With r2SCAN, we obtain for PtAl2 in Fm-3m (fluorite-type structure, in shear on (111) along [1-10], other stresses relaxed) a normal strain εn across the shear plane at γ = 1.4% of 0.0 %, a normal strain εn across the shear plane at γ = 3.5% of -0.1 %, a normal strain εn across the shear plane at γ = 7% of -0.6 % and a normal strain εn across the shear plane at γ = 8.8% of -1.1 %.
Calculations on CdS in F-43m ((111)[11-2] shear loading, all other σij = 0) with r2SCAN yield a normal strain εn across the shear plane at γ = 1.4% of 0.0 %, a normal strain εn across the shear plane at γ = 3.5% of 0.0 %, a normal strain εn across the shear plane at γ = 7% of -0.1 %, a normal strain εn across the shear plane at γ = 10.5% of -0.2 %, a normal strain εn across the shear plane at γ = 14% of -0.4 % and a normal strain εn across the shear plane at γ = 17.5% of -0.7 %.
With r2SCAN, we obtain for ZrN in Fm-3m (under a constant hydrostatic tension of 2 GPa, in shear on (110) along [1-10], other stresses relaxed, stress and strain counted from the hydrostatic state) a normal strain εn across the shear plane at γ = 1.4% of 0.0 %, a normal strain εn across the shear plane at γ = 3.5% of 0.2 %, a normal strain εn across the shear plane at γ = 7% of 0.7 % and a normal strain εn across the shear plane at γ = 10.5% of 1.7 %.
Calculations on CoAl in Pm-3m (under equibiaxial tensile strain in the (111) plane, relaxed along the normal) with r2SCAN (remark: run without spin, though a magnetic state lies lower at the highest stress) yield a strain along the plane normal under 24% biaxial strain of -4.5 %.